crystal & symmetry & system & method & result \\
\hline
Hf4CoAg & P4/mmm & - & mBEEF & DOS near EF (about ±0.2 eV) 0.565 states/eV per atom; spin polarisation in the vicinity of the Fermi level -0.65 %; highest spin moment of any atom 1.356 Bohr magnetons \\
MgHf2Ni4Al & P-3m1 & (10-10) surface, 10.7 Å film & GGA-PBEsol & DOS near EF (about ±0.2 eV) 0.595 states/eV per atom \\
Au2CuSn3 & Cmcm & (110) slab, t_film = 8.3 Å & r²SCAN+SOC & DOS near EF (about ±0.2 eV) 0.426 states/eV per atom \\
Au3Ag & P-6m2 & - & GGA-PBEsol & DOS near EF (about ±0.2 eV) 0.300 states/eV per atom; Fermi velocity averaged over the Fermi surface 12.19 10⁵ m/s \\